Simulation summary

We ran r²SCAN ΔSCF on r²SCAN+rVV10 geometries on a Si atom (in Cl3H2HfO3Si; bonded to O and 3 Cl) of the adsorbed product of the step Hf-O-H* + SiCl4 → Hf-O-SiCl3* + HCl (earlier: HfCl4 binds at O-H and loses Cl as HCl, then H2O replaces the grafted group's Cl with OH, releasing HCl (three times)) on (101) face of alpha-cristobalite SiO₂ carrying 4.9 hydroxyls per square nanometre as single silanols (coverage 0.61 × 10¹⁴ cm⁻²) (remark: not checked against measurements; the product may have lower forms) and found that its core-level Si 2p3/2 binding-energy shift (relative to Si bonded to 4 Cl in gaseous SiCl4) is -1.28 eV, its initial-state part of the Si 2p3/2 shift (relative to Si bonded to 4 Cl in gaseous SiCl4) is -0.72 eV and its final-state (screening) part of the Si 2p3/2 shift (relative to Si bonded to 4 Cl in gaseous SiCl4) is -0.56 eV. When a Cd-for-Si substitution in β-N₄Si₃ (total magnetic moment 1 μB for q = -1 and 0 μB for q = -2) is calculated with DD-r²SCAN, the transition level above valence band (-1/-2) is 2.04 eV and the transition level below conduction band (-1/-2) is 4.91 eV.